YC in P6_3/mmc, No. 194 by r²SCAN+SOC → electronic density of states near the Fermi level (within about 0.2 eV) 1.008 states/eV per atom, mean carrier speed at the Fermi energy 2.995 10⁵ m/s, energy difference ΔE with respect to the Cmcm phase 247.6 meV atom⁻¹
Ir3WO8 in Immm by r²SCAN+rVV10 → V/N 11 Å3/atom
Ni3AgCu2Al2 in Pmmm, on the lattice of Pt3AgCu2Al2 by MACE-MPA-0 (machine-learned potential) → incompressibility 67 GPa
BaSiF6 in R-3, No. 148 by hybrid DFT (HSE06) → calculated bandgap energy 9.8 eV
C8H4Cr2Se8P2 in Cmce, No. 64 by r²SCAN0 → calculated E_g (direct) 2.358 eV
PdTe2Br6 in P-1, No. 2, at 6 gigapascals by r²SCANh → calculated bandgap energy 1.0 eV
RuO4 in C2/c by evGW0@PBEsol → calculated E_g (direct) 5.283 eV
FeAu5 in Cmmm, No. 65 by PET-OMat-S (machine-learned potential) (remark: not the ground state) → Voigt–Reuss–Hill shear modulus 18.05 GPa, Young's modulus (Voigt–Reuss–Hill average) 51.81 GPa, Hill-averaged Poisson ratio 0.435, longitudinal wave velocity of the polycrystalline aggregate 3.061 km/s, polycrystalline transverse sound velocity 1.037 km/s, Θ_D (elastic) 136.2 K
Ga2Al4N3As3 in P3m1, +1.6% uniaxial strain along [1-100], other dimensions held by DFT-PBEsol → electronic density of states near the Fermi level (within about 0.4 eV) 0.102 states/eV per atom, energy difference ΔE with respect to the unstrained lattice 1.813 meV atom⁻¹, σ_uniaxial (tensile > 0) 2.287 GPa
CoNi3Sn2 in P-3m1, No. 164, -3.6% biaxial strain in (0001), no Poisson relaxation by DFT-PBEsol → electronic density of states near the Fermi level (within about 0.2 eV) 0.611 states/eV per atom, energy difference ΔE with respect to the unstrained lattice 54.57 meV atom⁻¹, direction-averaged in-plane stress σ_ip (positive for tension) -19.77 GPa
NiCuZn2Se4 in I-42m, No. 121 by DFT (r2SCAN) → V/N 21 Å3/atom
W3NbSe8 in P-6m2 by PET-OMat-S (machine-learned potential) (remark: doubtful: it includes the strain energy of another functional's geometry) → ΔH_f -0.6 eV atom⁻¹
NbRu3 in P6_3/mmc, No. 194 by PET-OMAD-S (machine-learned potential) → elastic stiffness c44 92.81 GPa, Hill-averaged Poisson ratio 0.370, longitudinal wave velocity of the polycrystalline aggregate 5.650 km/s, polycrystalline transverse sound velocity 2.563 km/s, Θ_D (elastic) 354.9 K
Ca2VO3 in Immm, No. 71 by PBEsol+DMFT → long-time d-shell moment in the paramagnet (maximum over sites) 2.928 Bohr magnetons, highest instantaneous on-site magnetic moment of the d electrons 3.000 Bohr magnetons
CoPd2NiSi4 in Pm, No. 6 by DFT (r2SCAN) → cell length a 5.392 angstrom, b lattice parameter 3.315 angstrom, lattice parameter c 5.938 angstrom, mass per unit volume 6.926 g/cm3, nearest-neighbor distance averaged over all atoms 2.325 angstrom, interaxial angle β in the conventional cell 90.01 degrees
ZnVO3 in C2/c, No. 15, ferromagnetic by SOGGA (remark: doubtful: it includes the strain energy of another functional's geometry) → ΔH_f -2.0 eV atom⁻¹
ramsdellite-type TiO2 by hybrid DFT (HSE06) → electron effective mass m* 2.37 mₑ [expt.: TiO2 (anatase, I41/amd): electron mass = 1 m_e (approximate)]
Al2SeS, sheet by DFT (r2SCAN) → VBM depth below vacuum 6.2 eV
BaVO3 in Pm-3m, No. 221 by DFT (r2SCAN) → V/N 12 Å3/atom
Pd2Ni in I4/mmm, spins ferromagnetic by HSE03 → calculated bandgap energy 0.0 eV
C2H4S2 in Pna2_1, No. 33, at 1.5 gigapascals by vdW-DF → V/N 13 Å3/atom
RbAg2TlSe2 in P-3m1 by DFT (LDA) → ΔH_f -0.4 eV atom⁻¹
UIr2Si2 in P4/nmm, No. 129 by DFT (LDA) (remark: not the ground state) → reflectivity at 589 nm 56.90 %, real part of the complex refractive index at 589 nm 3.127, extinction coefficient κ (λ = 589 nm) 3.462, real part of the complex refractive index at 193 nm 2.214, extinction coefficient κ (λ = 193 nm) 2.017
Cr2NiAu in P4/mmm, No. 123 by DFT-PBEsol → electronic density of states near the Fermi level (within about 0.4 eV) 1.057 states/eV per atom, largest atomic spin magnetic moment 2.081 Bohr magnetons